Computed values

RuCoScSi2 (I-4m2, tetragonal) by r²SCAN → width of hyperbolic range 0.00 eV, mean interband ε2 from 800 to 2500 nm 22
GaIn2Mg4 (Cmcm, orthorhombic) by r²SCAN → volume 22.5 Å³ per atom
NiMgO2 (P4/mmm, tetragonal) by r2SCAN+U → mean Bader basin volume (Mg) 4.4 Å³, mean Bader basin volume (Ni) 8.5 Å³, mean Bader basin volume (O) 11.9 Å³
ZrInCuS3 (Cmcm, orthorhombic) by r²SCAN → hole mass (along b) 0.40 m_e, hole mass (along c) 0.42 m_e, hole mass (along a) 1.2 m_e